| Compound | Symmetry | Case | Method | Remark | Result |
|---|---|---|---|---|---|
| Sc2IrGa3 | Fmmm | - | DFT (r2SCAN) | - | E_form -0.78 eV/atom |
| Rb2CaCd2S4 | C2/m | - | r²SCAN + spin-orbit coupling | - | r2SCAN E_g w/ SOC 2.27 eV |
| Y5Sb4Te | I4/m | - | r²SCAN+rVV10 | - | elastic constant C16 20.7 GPa |
| BaRhAg2In4 | R-3m | - | DFT (r2SCAN) | - | number of 5s electrons per indium atom in filled states 1.3; centre of gravity of the occupied In 5s states with respect to the Fermi energy -5.61 eV; number of 5p electrons per indium atom in filled states 2.3; centre of gravity of the occupied In 5p states with respect to the Fermi energy -2.94 eV |
| MnUSe4 | P2/m | - | r²SCAN+rVV10 | - | mean atoms-in-molecules (AIM) basin volume for Mn 11.6 Å³; mean atoms-in-molecules (AIM) basin volume for U 19.4 Å³; mean atoms-in-molecules (AIM) basin volume for Se 31.1 Å³ |
| Rb3Tl2AgBr6 | C2/m | - | r²SCAN+rVV10 | - | Ag 4d-band center vs. VBM (occupied states) -1.51 eV; number of 4p electrons per bromine atom in filled states 5.6; Br 4p-band center vs. VBM (occupied states) -1.45 eV |
| SrLa8Ir5 | C2/m | - | DFT (r2SCAN) | - | B_0 40 GPa |
| Mg9In4 | I4/m | - | DFT (r2SCAN) | - | B_0 45 GPa |
| Na3LaNp2Te6 | C2/m | - | r²SCAN+rVV10 | - | m_e* along b 0.34 mₑ; electron eff. mass (8° off the (100) normal) 0.50 mₑ; electron effective mass along a direction 8° from [001] 0.62 mₑ |
| Sc2Zn3Al3 | Pm | - | DFT (r2SCAN) | - | calculated bandgap energy 0.00 eV |
| Fr2TlPdF6 | Fm-3m | - | hybrid DFT (HSE06) | - | calculated direct band gap 1.82 eV |
| CdCl2-type CdBr2 | - | - | r²SCAN+rVV10 | - | avg. Bader charge (Cd) 1.08 e; avg. Bader charge (Br) -0.54 e |
| Rb2KBi | P6_3/mmc | - | r²SCAN+rVV10 | - | m_n* parallel to the (001) plane 0.14 mₑ; electron effective mass along [001] 0.10 mₑ |
| MgAuGa | P-62m | - | DFT (r2SCAN) | - | B_0 86 GPa |
| Cs3HgH5 | I4/mcm | - | DFT (r2SCAN) | - | electron density-of-states effective mass 2.3 mₑ; CB effective density of states at room temperature 8.5e+19 per cm³; energy difference between the first and second conduction bands 0.00 eV; effective mass (holes) 0.92 mₑ; hole density-of-states effective mass 0.88 mₑ; N_v at room temperature 2.1e+19 per cm³ |
| CuNiCoO4 | C2/m | - | r²SCAN+U | - | 3d-projected local density of states at the Fermi level per eV per copper atom 0.21; 3d-projected local density of states at the Fermi level per eV per nickel atom 0.28; 3d-projected local density of states at the Fermi level per eV per cobalt atom 0.11; 2p-projected local density of states at the Fermi level per eV per oxygen atom 0.17 |
| SrPd2InSn | P21/m | - | DFT (r2SCAN) | - | reflectivity at 450 nm 46 %; reflectivity at 550 nm 67 %; reflectivity at 633 nm 69 %; reflectivity at 650 nm 70 % |
| HeAs2O3 | Fd-3m | - | hybrid DFT (HSE06) | - | calculated bandgap energy 5.28 eV |
| Sr3Y3ScS8 | R-3m | - | DFT (r2SCAN) | - | ρλ figure of merit along the worst transport axis 31.4 ×10⁻¹⁶ Ω m² |
| Zr2TaMo3 | R-3m | - | DFT (r2SCAN) | - | avg. Bader charge (Zr) 1.39 e; avg. Bader charge (Ta) -0.15 e; avg. Bader charge (Mo) -0.87 e |
| RbK3Mn2F12 | P-4m2 | - | r²SCAN+U | - | m* of holes parallel to the (001) plane 9.4 mₑ |
| Pt2Cu5 | C2/m | - | DFT (r2SCAN) | - | mean atoms-in-molecules (AIM) basin volume for Pt 17.3 Å³; mean atoms-in-molecules (AIM) basin volume for Cu 10.8 Å³ |
| SrCu6Sb4 | P-6 | - | DFT (r2SCAN) | - | electric field gradient V_zz at Sr -0.71 ×10²¹ V/m²; EFG asymmetry (Sr) 0.00; Sr quadrupolar coupling constant C_Q (absolute value) 5.24 MHz; highest NQR transition frequency for Sr 0.874 MHz |
| La2Pd3CuSi4 | P-4m2 | - | DFT (r2SCAN) | - | shear modulus G 57.4 GPa; Young modulus 149 GPa; Poisson ratio 0.30; ρ 7.09 g/cm³; bulk modulus −V(∂P/∂V) 125 GPa; A^U 0.43 |
| Rh2TaIn | P4/mmm | - | DFT (r2SCAN) | - | electric field gradient V_zz at Rh 1.49 ×10²¹ V/m²; EFG asymmetry (Rh) 0.00; electric field gradient V_zz at Ta 4.04 ×10²¹ V/m²; EFG asymmetry (Ta) 0.00; Ta quadrupolar coupling constant C_Q (absolute value) 310 MHz; highest NQR transition frequency for Ta 66.4 MHz |
| ZrAu5 | P-62m | - | DFT (r2SCAN) | - | absorptive part of the interband relative permittivity at 0.5 eV 58; absorptive part of the interband relative permittivity at 0.75 eV 26; absorptive part of the interband relative permittivity at 1 eV 13; absorptive part of the interband relative permittivity at 1.25 eV 11; absorptive part of the interband relative permittivity at 1.5 eV 11; absorptive part of the interband relative permittivity at 2 eV 17 |
| MoFeSi | F-43m | - | DFT (r2SCAN) | - | density of states at the Fermi energy 0.037 per eV per atom |
| LaAg4Sn | F-43m | - | DFT (r2SCAN) | elastically unstable | elastic constant C11 77.3 GPa; elastic constant C12 80.6 GPa; elastic constant C44 20.8 GPa |
| MnSb4O6Cl2 | P2_12_12_1 | 121Sb Mössbauer parameters | DFT (r2SCAN) | - | mean isomer shift δ with respect to InSb -4.51 mm/s |
| C10H15N3O4 | Pc | - | r²SCAN+rVV10 | - | shear modulus G 5.1 GPa; Young modulus 13.8 GPa; Poisson ratio 0.35; ρ 1.44 g/cm³; bulk modulus −V(∂P/∂V) 13.6 GPa; A^U 2.1 |
| CaSO4 | Pmn2_1 | - | r²SCAN shifted to the HSE06 gap | - | photon energy at which the direct absorption coefficient reaches 1 μm⁻¹ 8.77 eV; calculated E_onset − E_g 0.87 eV; photon energy at which the direct absorption coefficient reaches 10 μm⁻¹ 8.90 eV; optical absorption coefficient for vertical transitions at a wavelength of 589 nm 0.00 per μm; ideal PCE at 0.5 μm absorber thickness (direct transitions only) 0.0 % |
| Sr2Pd12Cu5 | R-3m | - | DFT (r2SCAN) | - | plasma energy ħω_p 2.83 eV; r.m.s. Fermi speed 2.83 ×10⁵ m/s; interconnect figure of merit ρλ 20.7 ×10⁻¹⁶ Ω m²; lowest plasma frequency ω_p 2.75 eV; max. plasma freq. 2.99 eV; ρλ product along the best axis 18.1 ×10⁻¹⁶ Ω m² |